Computed values

Crystal  Space group  Theory  Electron effective mass m* [m_e]
SrZrO₂Te  P4mm  r²SCAN  0.42